{"compound": "C (0001) (graphite type) with an Os (0001) overlayer", "method": "r2SCAN+rVV10", "remark": "this method failed its lab check", "Young contact angle θY [°]": 154}
{"compound": "γ-LiAlO2-type LiAlO2 (100) with a Co (0001) overlayer", "method": "r2SCAN+rVV10", "remark": "this method failed a lab check: a work of adhesion's change between two substrates", "Young contact angle θY [°]": 143}